First-principles data

crystal & symmetry & measured & method & result \\
\hline
MgNiSnO4 & P4122 & - & DFT-r2SCAN & density 5.52 g/cm³; energy above competing phases 10 meV/atom; cohesive energy 4.96 eV/atom \\
Sm3SnN & Pm-3m & - & DFT-r2SCAN & density 8.18 g/cm³; energy above competing phases -13 meV/atom; states at Fermi level 0.55 per eV per atom \\
tetragonal Gd$_2$NiO$_4$ & I4/mmm, tetragonal & - & r2SCAN+U+rVV10 & density 8.53 g/cm³; energy above competing phases 125 meV/atom \\
Ce2Mn3Cu9P7 & P-6 & - & DFT-r2SCAN & density 6.68 g/cm³; energy above competing phases 10 meV/atom; cohesive energy 4.21 eV/atom; states at Fermi level 0.10 per eV per atom \\
rhombohedral MnZr$_3$Se$_8$ & R-3m, rhombohedral & - & r2SCAN+rVV10 & density 5.28 g/cm³; energy above competing phases 67 meV/atom; cohesive energy 4.87 eV/atom; states at Fermi level 0.16 per eV per atom \\
tetragonal Cu$_2$HgSiTe$_4$ & P-42m, tetragonal & Cu2HgSiTe4 (tetragonal, I-42m): density 6.5416 g/cm³ (calculated from X-ray cell) & r2SCAN+rVV10 & density 6.50 g/cm³; energy above competing phases 40 meV/atom; cohesive energy 3.07 eV/atom; states at Fermi level 0.05 per eV per atom \\
neodymium iron phosphide NdFe4P12 & Im-3 & - & r2SCAN+rVV10 & density 5.23 g/cm³; energy above competing phases 6 meV/atom; states at Fermi level 0.37 per eV per atom \\
triclinic Y$_7$Zr$_8$IrN$_{16}$ & P-1, triclinic & - & DFT-r2SCAN & density 7.04 g/cm³; cohesive energy 6.72 eV/atom; states at Fermi level 0.272 per eV per atom \\